formula & space group & system & method & remark & surface energy per unit area [J m-2] & measured \\
\hline
rock-salt VC & Fm-3m & (001) surface, 22.6 Å film & WC & doubtful: it includes the strain energy of another functional's geometry & 1.5 & VC (Fm-3m): mean surface energy = 1.35 J/m² \\